compound  space group  system  method  remark  result
Pt adatom on Au(100)  -  -  transition-state theory on r²SCAN+rVV10  this method missed its lab check on barriers  rate per path of hopping in the easiest direction (25 °C) 9.4e-10 s⁻¹; rate per path of hopping in the easiest direction (100 °C) 1.9e-05 s⁻¹; rate per path of hopping in the easiest direction (250 °C) 1.5 s⁻¹; rate per path of hopping in the easiest direction (400 °C) 800 s⁻¹
ZnTe  F-43m  B on Te's site, with the pure elements as reservoirs  HSE06  not checked against measurements  formation energy with Fermi level at valence band top (charge +1) 5.46 eV; formation energy with Fermi level at valence band top (charge 0) 5.48 eV
a-InZnO (In:Zn = 5:1)  -  O atom (bonded to 4 In; 3.86 Å from the defect) at interstitial H (charge -1; as H on metal; nearest metals In at 1.7 Å, In at 1.8 Å, In at 2.7 Å, Zn at 3.4 Å and Zn at 3.6 Å)  r²SCAN  not checked against measurements; a learned potential made the glass; usually not the lowest form at this charge; without the cell's charged background, about 0.2 eV higher per unit of positive charge; with the core hole its sign may differ  initial-state O 1s binding-energy shift (relative to its element's mean in the defect-free film) -0.18 eV; initial-state O 1s binding-energy shift (relative to the same atom without the defect) -0.31 eV
monoclinic zirconium dioxide  P2₁/c  point defect Mg_Zr, net spin 0 μB at charge 0 and 1 μB at charge -1  HISS  one charge is never the lowest (negative U); this method missed its lab check  transition level above valence band (0/-1) 2.20 eV; transition level below conduction band (0/-1) 3.94 eV
Hf in place of one Ni atom 2.0 Å below the ferromagnetic Ni(111) surface  -  -  BEEF-vdW on rescaled rev-vdW-DF2 geometries  the same calculation in rev-vdW-DF2 missed its lab check on pure metals  substitution energy (Hf taken from solid Hf, Ni returned to ferromagnetic solid Ni) -1.45 eV; segregation energy (from the like site 4.0 Å deep, negative if this site is favored) -0.30 eV
monoclinic HfO2  P21/c  Al on Hf's site next to W on Hf's site, charge -2, spin 3/2, about C1 symmetry, nucleus: Hf with 7 O at 2.02 to 2.27 Å, 3.36 Å from the atom with the most spin  HSE06  hardly checked against measurements for such a metal; the isotropic part lacks core polarization  isotropic ¹⁷⁷Hf hyperfine coupling a 7.30 MHz; axial ¹⁷⁷Hf hyperfine coupling b (A∥ = a + 2b) -0.24 MHz
interstitial hydrogen near the interface between Al₂O₃ and Ge(001)  -  0.7 Å into the amorphous Al2O3 from interface 1, the upper (001) face of Ge against Al2O3, bonded to 1 O at charge +1, bonded to 1 O at charge -1  HSE06  one site in one model; includes a wider rearrangement of the stack; the H stays a proton, with its electrons on the stack's own atoms; its depth differs with its charge; this method missed its lab check  effective correlation energy U (charge 0) -2.99 eV
wurtzite ZnO  P63mc  K on Zn's site, charge 0, spin 1/2, about Cs symmetry, nucleus: Zn with 4 O at 1.94 to 2.07 Å, 2.07 Å from the atom with the most spin  DD-PBE0 on HSE06 geometries  -  quadrupole coupling eQVzz/h of ⁶⁷Zn 27.3 MHz; net spin on the atom (in its Voronoi cell) 0.005 electrons
amorphous InGaZnO4 of low density (5.24 g/cm³)  -  O atom (neighbours Zn at 2.06 Å (which has 4 O), In at 2.16 Å (5 O), In at 2.21 Å (3 O), In at 2.22 Å (5 O); 3.08 Å from the defect) at an O vacancy holding one H (charge 0; as H on metal; the missing O was bonded to 2 In and 1 Ga; nearest metals Ga at 1.9 Å, In at 2.3 Å, In at 2.4 Å, In at 2.9 Å and Ga at 3.2 Å)  LAK on r²SCAN geometries  not checked against measurements; a learned potential made the glass; this form is never the stable one in HSE06  isotropic ¹⁷O hyperfine coupling -126 MHz; principal ¹⁷O hyperfine value (smallest in size) -112 MHz; principal ¹⁷O hyperfine value (middle in size) -112 MHz; principal ¹⁷O hyperfine value (largest in size) -153 MHz
tellurium-doped 2H-MoS₂ (P63/mmc) at a doping level of 7.7×10²⁰ atoms/cm³ (2.08% S-site substitution)  -  bulk layered crystal, periodic array of neutral dopants, at the undoped r2SCAN+rVV10 lattice, no spin-orbit coupling  r²SCAN on r²SCAN+rVV10 geometries  not checked against measurements  shift of the valence band edge on doping (aligned at the host's cores) 0.008 eV; spectral weight kept by the valence band edge 99 %; share of the valence band edge on Te 0.6 %; shift of the conduction band edge on doping (aligned at the host's cores) -0.025 eV; spectral weight kept by the conduction band edge 98 %; share of the conduction band edge on Te 2.1 %
initial complex of NiCl₂ with AlH(CH₃)₂ on the gas-phase ligand-exchange pathway to NiHCl + Al(CH₃)₂Cl  -  triplet  ωB97X-D3(BJ)  -  net spin population on the first reactant's atoms 1.89
Si₃Ge:Bi (P-4m2, [Bi] = 3.8×10²⁰ cm⁻³, 3.12% of Ge sites)  -  ordered alloy, periodic array of neutral dopants, at the undoped r2SCAN lattice, no spin-orbit coupling  r²SCAN  not checked against measurements  shift of the valence band edge on doping (aligned at the host's cores) -0.014 eV; spectral weight kept by the valence band edge 100 %; share of the valence band edge on Bi 1.3 %; shift of the conduction band edge on doping (aligned at the host's cores) -0.127 eV; spectral weight kept by the conduction band edge 89 %; share of the conduction band edge on Bi 7.3 %
α-quartz SiO₂(0001) slab at a geminal hydroxyl coverage of 9.7 OH/nm²  -  etch step (*O)SiCl3 + HCl(g) → *OH + SiCl4(g) (HCl breaking the last Si-O back bond; once the site has reacted with 1 HCl), 1.44 nm² cell  rev-vdW-DF2//r²SCAN+rVV10  r2SCAN+rVV10 missed its lab check on barriers; a higher saddle may lie on the way  activation barrier (from the adsorbed state) 2.08 eV; transition-state energy (relative to the separated reactants) 1.75 eV; reverse barrier (from the adsorbed products) 2.31 eV
bare anatase TiO2(101)  -  C atom (in C4F6; bonded to F and 2 C; one of 2 alike) of reacted hexafluorobutadiene (rearranged), coverage 0.86 per nm²  r²SCAN ΔSCF on r²SCAN+rVV10 geometries  not checked against measurements; other products may be lower  core-level C 1s binding-energy shift (relative to C bonded to 2 C and F in gaseous C4F6) -0.01 eV; initial-state part of the C 1s shift (relative to C bonded to 2 C and F in gaseous C4F6) 1.21 eV; final-state (screening) part of the C 1s shift (relative to C bonded to 2 C and F in gaseous C4F6) -1.22 eV
amorphous In-Ga-Zn-O (In:Ga:Zn = 1:1:4)  -  metal with a share of the trapped electrons at interstitial H (charge -1; with two electrons trapped on metals)  HSE06 on r²SCAN geometries  such values missed their lab check; a learned potential made the glass; most sites may ionize in a larger cell; some sites aren't minima in HSE06; some sites include a lasting rearrangement of the glass; most sites are probably less stable than at charge +1  size of the quadrupole coupling C_Q of ⁷¹Ga (mean over 5 sites where that is Ga) 24.2 MHz; size of the quadrupole coupling C_Q of ⁷¹Ga (lowest of 5 sites where that is Ga) 11.8 MHz; size of the quadrupole coupling C_Q of ⁷¹Ga (highest of 5 sites where that is Ga) 37.8 MHz; scatter (1σ) of the size of the quadrupole coupling C_Q of ⁷¹Ga (over 5 sites where that is Ga) 10.1 MHz
hexagonal ZnO (P63mc) with V substituting for 2.78% of the Zn atoms (1.2×10²¹ cm⁻³)  -  periodic array of neutral dopants, at the undoped r2SCAN lattice, no spin-orbit coupling  LAK on r²SCAN geometries  not checked against measurements; one dopant per cell can't show mixed charge states  number of free electrons per dopant 1
theta-aluminum oxide  -  N_O–Hᵢ center, charge -1, spin 1/2, on the O site with 3 Al at a mean 1.83 Å, about Cs symmetry, nucleus: H with 1 N at 1.09 Å, part of the defect and with the most spin  DD-PBE0 on HSE06 geometries  this charge is never the stable one  isotropic ¹H hyperfine coupling a -7.89 MHz; axial ¹H hyperfine coupling b (A∥ = a + 2b) 35.2 MHz; net spin on the atom (in its Voronoi cell) 0.274 electrons
amorphous In-Ga-Zn-O (In:Ga:Zn = 2:3:1)  -  O atom (bonded to 1 In and 2 Ga; 3.61 Å from the defect) at interstitial H (charge -1; as a hydroxyl; nearest metals Ga at 2.4 Å, Zn at 2.6 Å, In at 2.8 Å, Ga at 3.0 Å and Ga at 3.1 Å)  HSE06 on r²SCAN geometries  such values missed their lab check; a learned potential made the glass; metals trap two of the electrons, and in HSE06 such forms are almost never as stable as charge +1; includes a lasting rearrangement of the glass  quadrupole coupling C_Q of ¹⁷O 4.62 MHz
m-WO₃(001) (clean)  -  reaction H2S → SH* + H* (dissociative adsorption), 1.08 nm² cell  transition-state theory on rev-vdW-DF2//r²SCAN+rVV10  r2SCAN+rVV10 missed its lab check on barriers  log10 of the rate of crossing the barrier in s⁻¹ (from the gas at 1 Torr, per free site, 100 °C) -1.9; log10 of the rate of crossing the barrier in s⁻¹ (from the gas at 1 Torr, per free site, 200 °C) -1.2; log10 of the rate of crossing the barrier in s⁻¹ (from the gas at 1 Torr, per free site, 300 °C) -0.8; log10 of the rate of crossing the barrier in s⁻¹ (from the gas at 1 Torr, per free site, 400 °C) -0.4; log10 of the rate constant of crossing the barrier in s⁻¹ (from the adsorbed state, 100 °C) -0.4; log10 of the rate constant of crossing the barrier in s⁻¹ (from the adsorbed state, 200 °C) 2.2
Zn-Zr co-doped wurtzite GaN with 16.7% Zn and 16.7% Zr on the cation sites  -  (0001) film at +2% biaxial strain, one quasi-random Ga32Zn8Zr8N48 cell, uniform polarization reversal through the layered hexagonal structure  PBEsol  the same calculation in r2SCAN+rVV10 missed its lab check; real films switch at far lower fields  intrinsic coercive field from the path's steepest slope (forward) 22.7 MV/cm; intrinsic coercive field from the path's steepest slope (backward) 22.5 MV/cm
hydroxylated rutile SnO₂(110) (OH_t 4.7 nm⁻², OH_br 4.7 nm⁻²)  -  N atom (in C4H12N2Sn; bonded to 2 C and Sn; accepting an H bond from O) of the adsorbed product of the step O-H* + O-Sn(NMe2)3* → (O)2Sn(NMe2)2* + HNMe2 (earlier: Sn(NMe2)4 binds at O-H and loses NMe2 as HNMe2), coverage 0.78 per nm²  r²SCAN on r²SCAN+rVV10 geometries  the product may have lower forms  Bader charge of N (ground state) -1.20 e; Bader charge of N (with the core hole, counting its charge) -1.17 e; adsorbate's gain of Bader electrons with the core hole (which overstates the charge transfer) 0.27
amorphous In-Ga-Zn oxide (In:Ga:Zn = 2:1:3)  -  Zn atom (neighbours O at 1.85, 1.87 and 2.10 Å; nearest metal Zn at 2.64 Å; 2.03 Å from the defect) at an O vacancy with one H 3.5 Å away (charge 0; as H on metal; the missing O was bonded to 1 Ga and 3 Zn; the metals nearest to the vacant site are Zn at 1.6 Å, Zn at 2.0 Å, Zn at 2.0 Å, Zn at 2.2 Å and Zn at 3.2 Å)  r²SCAN  not checked against measurements; a learned potential made the glass; the isotropic part lacks core polarization; this form is never the stable one in HSE06  isotropic ⁶⁷Zn hyperfine coupling 38.0 MHz; principal ⁶⁷Zn hyperfine value (smallest in size) 29.6 MHz; principal ⁶⁷Zn hyperfine value (middle in size) 34.9 MHz; principal ⁶⁷Zn hyperfine value (largest in size) 49.4 MHz
amorphous Al₂O₃/amorphous InGaZnO₄ heterostructure  -  Ga atom (bonded to 4 O at 1.82 to 1.87 Å; 1.8 Å from the defect's centre; 2.5 Å into the amorphous InGaZnO4 from the interface) at an O vacancy (charge +2; 3.9 Å into the amorphous InGaZnO4 from the interface) in a stack  HSE06  one small model of the interface; includes a wider rearrangement of the stack; an unsure alignment  intrinsic-atomic-orbital (IAO) charge of Ga (ground state) 0.99 e
F at a subsurface interstitial site of Si-terminated ZrSi₂(021)  -  axes c < a < b, 1.6 F atoms/nm², most stable site 2.58 to 5.16 Å deep  BEEF-vdW on rescaled rev-vdW-DF2 geometries  the same calculation in rev-vdW-DF2 missed its lab check on pure metals  absorption energy (F taken from gaseous HF minus ½ H2, negative if exothermic) 1.66 eV; energy relative to F on the surface 3.05 eV
reaction SiCl₃N(C(CH₃)(NCH(CH₃)₂))(CH(CH₃)₂)* → SiCl₂N(C(CH₃)(NCH(CH₃)₂))(CH(CH₃)₂)* + Cl* at the Ni/Si-terminated NiSi(010) surface, with lattice constants b < a < c  -  -  rev-vdW-DF2  this method missed its lab check  energy of the transition state relative to the gas-phase reactant -0.75 eV
Ti(CH₃)Cl₃ + SiH(CH₃)₃ → TiHCl₃ + Si(CH₃)₄ (gas-phase ligand exchange)  -  -  ωB97X-D3(BJ)  -  activation entropy at 298 K and 1 bar (from separated reactants, singlet path) -191.8 J/(mol K); zero-point contribution to the activation enthalpy (from separated reactants, singlet path) 11.4 kJ/mol
the gas-phase ligand exchange Rh(C2H4)2(acac) + SiH2Cl2 → Rh(C2H4)2Cl + SiH2ClOC(CH3)(CHC(CH3)(O))  -  acac: acetylacetonate  transition-state theory with Eckart tunneling on PW6B95-D3(BJ)//ωB97X-D3(BJ)  not checked against measurements  log10 of the rate constant in cm³ molecule⁻¹ s⁻¹ (100 °C, high-pressure limit) -23.9; log10 of the rate constant in cm³ molecule⁻¹ s⁻¹ (200 °C, high-pressure limit) -22.1; log10 of the rate constant in cm³ molecule⁻¹ s⁻¹ (300 °C, high-pressure limit) -20.9; log10 of the rate constant in cm³ molecule⁻¹ s⁻¹ (400 °C, high-pressure limit) -20.0
gallium nitride  -  Fe_Ga–Sn_Ga center, net spin 5 μB at charge +1 and 4 μB at charge 0, in a metastable form at charge 0  HISS  such values missed their lab check  emission width at 0 K (electron capture at charge +1) 0.49 eV; emission width at 0 K (hole capture at charge 0) 0.50 eV
α-In₂Se₃-type monolayer of Al₂SSe₂ (Se-Al-S-Al-Se from the bottom)  -  in a form with both metals fourfold, on the polar form's lattice  r²SCAN  not checked against measurements  energy relative to the polar form 204.20 meV per 5-atom cell
clean Si(001)-2×1  -  band of the wag of GeH2 bonded to Ge (one mode per cell) at the reacting site after the step Ge2H6(g) → Ge2H5* + H* (at neighbouring atoms of two dimers in one row (bare Si and bare Ge)), 2.4 nm² cell  r²SCAN+rVV10  the product may have lower forms  share of the named motion in the band 80 %
clean GaAs(110), strained by −3.0% in its plane  -  neutral Si atom on Ga's site, 1.27 nm² cell  r²SCAN+rVV10  -  Bader charge of the Si atom (in the top atomic layer) 0.94 e; Bader charge of the Si atom (in the second atomic layer) 1.31 e; Bader charge of the Si atom (in the third atomic layer) 1.35 e; Bader charge of the Si atom (in the fourth atomic layer) 1.41 e; Bader charge of the Si atom (in the sixth atomic layer) 1.18 e
adsorbed N₂O on Ir(111) with preadsorbed CO at 7.8 per nm²  -  1.03 nm² cell  rev-vdW-DF2  the layer rearranges into a higher form than its reference, and a lower one may exist  shortest bond from adsorbate N to surface Ir 2.02 Å; shortest bond from adsorbate O to surface Ir 2.08 Å; N-N bond length within the adsorbate 1.21 Å; N-O bond length within the adsorbate 1.34 Å